First-principles data

formula & case & method & remark & result \\
\hline
In at the coherent Cu(111)/bilayer h-BN interface & one impurity atom per 0.66 nm², near-coincidence match of 1:1 surface cells, in-plane rotation 0°, misfit accommodated by straining BN 0.7% and 0.7% & r2SCAN+rVV10 & not checked against measurements; an idealized interface, with no sites tried inside the BN & segregation energy at the most stable site, relative to a substitutional site in bulk Cu (negative = favorable segregation) -0.89 eV \\
Ni at the coincidence interface of Cu(111) with N-terminated wurtzite AlN(000-1) & substituting on the most open Cu site, one solute atom per 0.72 nm², matched at 13:9 surface cells, rotated by 13.9°, AlN strained by -2.2% and -2.2% & r²SCAN & not checked against measurements; an idealized interface, with no sites tried inside the AlN; the cell's two interfaces act on each other across the thin layer & segregation energy relative to a substitutional site in bulk Cu (negative = favorable segregation) 0.30 eV \\